Calculated properties

At the r²SCAN level, PdSc$_{6}$As$_{2}$S$_{3}$ [C2/m, no. 12] shows a spectral reflectance R(λ) at 450 nm of 31 %, a spectral reflectance R(λ) at 550 nm of 35 %, a spectral reflectance R(λ) at 633 nm of 35 % and a spectral reflectance R(λ) at 650 nm of 35 %.
At the r2SCAN+rVV10 level, AgPt$_{3}$Ba$_{2}$Sb$_{4}$ [P$\bar{4}$m2, no. 115] shows a spectral reflectance R(λ) at 450 nm of 40 %, a spectral reflectance R(λ) at 550 nm of 38 %, a spectral reflectance R(λ) at 633 nm of 42 % and a spectral reflectance R(λ) at 650 nm of 44 %.
According to r²SCAN, AuPdMgSc [F$\bar{4}$3m, no. 216] has a spectral reflectance R(λ) at 450 nm of 39 %, a spectral reflectance R(λ) at 550 nm of 45 %, a spectral reflectance R(λ) at 633 nm of 66 % and a spectral reflectance R(λ) at 650 nm of 70 %.
At the r2SCAN+rVV10 level, BiLa$_{3}$PO [P2$_{1}$/m, no. 11] shows a spectral reflectance R(λ) at 450 nm of 31 %, a spectral reflectance R(λ) at 550 nm of 31 %, a spectral reflectance R(λ) at 633 nm of 30 % and a spectral reflectance R(λ) at 650 nm of 30 %.
At the r²SCAN level, AlIn$_{5}$Mg$_{6}$ [Immm, no. 71] shows a spectral reflectance R(λ) at 450 nm of 85 %, a spectral reflectance R(λ) at 550 nm of 84 %, a spectral reflectance R(λ) at 633 nm of 81 % and a spectral reflectance R(λ) at 650 nm of 80 %.
According to r²SCAN, Ta$_{3}$HfMg$_{2}$N$_{6}$ [C2/m, no. 12] has a spectral reflectance R(λ) at 450 nm of 37 %, a spectral reflectance R(λ) at 550 nm of 54 %, a spectral reflectance R(λ) at 633 nm of 53 % and a spectral reflectance R(λ) at 650 nm of 53 %.
According to r²SCAN, ZnAu$_{5}$La$_{6}$ [Immm, no. 71] has a spectral reflectance R(λ) at 450 nm of 52 %, a spectral reflectance R(λ) at 550 nm of 68 %, a spectral reflectance R(λ) at 633 nm of 59 % and a spectral reflectance R(λ) at 650 nm of 59 %.
At the r²SCAN level, Ru$_{2}$GdSi$_{2}$ [I4/mmm, no. 139] shows a spectral reflectance R(λ) at 450 nm of 39 %, a spectral reflectance R(λ) at 550 nm of 49 %, a spectral reflectance R(λ) at 633 nm of 46 % and a spectral reflectance R(λ) at 650 nm of 46 %.
At the r²SCAN level, Ga$_{4}$Ag$_{3}$Mg$_{4}$ [C2/m, no. 12] shows a spectral reflectance R(λ) at 450 nm of 75 %, a spectral reflectance R(λ) at 550 nm of 75 %, a spectral reflectance R(λ) at 633 nm of 75 % and a spectral reflectance R(λ) at 650 nm of 75 %.
At the r²SCAN level, ZnCoMn [I4mm, no. 107] shows a spectral reflectance R(λ) at 450 nm of 49 %, a spectral reflectance R(λ) at 550 nm of 50 %, a spectral reflectance R(λ) at 633 nm of 46 % and a spectral reflectance R(λ) at 650 nm of 43 %.
According to r²SCAN, YAsSe [Pnma, no. 62] has a spectral reflectance R(λ) at 450 nm of 34 %, a spectral reflectance R(λ) at 550 nm of 43 %, a spectral reflectance R(λ) at 633 nm of 47 % and a spectral reflectance R(λ) at 650 nm of 47 %.
According to r²SCAN, La2RhAuC [P4/mmm] has a spectral reflectance R(λ) at 450 nm of 49 %, a spectral reflectance R(λ) at 550 nm of 57 %, a spectral reflectance R(λ) at 633 nm of 52 % and a spectral reflectance R(λ) at 650 nm of 51 %.
At the r²SCAN level, Co$_{2}$FeTi [P4/mmm, no. 123] shows a spectral reflectance R(λ) at 450 nm of 54 %, a spectral reflectance R(λ) at 550 nm of 55 %, a spectral reflectance R(λ) at 633 nm of 55 % and a spectral reflectance R(λ) at 650 nm of 55 %.
At the r²SCAN level, Zn$_{3}$Ag$_{2}$Sc$_{3}$ [P$\bar{6}$2m, no. 189] shows a spectral reflectance R(λ) at 450 nm of 46 %, a spectral reflectance R(λ) at 550 nm of 59 %, a spectral reflectance R(λ) at 633 nm of 62 % and a spectral reflectance R(λ) at 650 nm of 61 %.
According to r2SCAN+rVV10, GdLa$_{3}$O [Pm$\bar{3}$m, no. 221] has a spectral reflectance R(λ) at 450 nm of 63 %, a spectral reflectance R(λ) at 550 nm of 64 %, a spectral reflectance R(λ) at 633 nm of 67 % and a spectral reflectance R(λ) at 650 nm of 67 %.
At the r²SCAN level, La2PdAu3Al4 [P-4m2] shows a spectral reflectance R(λ) at 450 nm of 51 %, a spectral reflectance R(λ) at 550 nm of 50 %, a spectral reflectance R(λ) at 633 nm of 55 % and a spectral reflectance R(λ) at 650 nm of 57 %.